At the DFT (PBEsol) level, Ag_Rh (8-fold site) in Rh3NiZn4 (P4/mmm) (1/12 substitution) shows a substitution energy of 0.1 eV.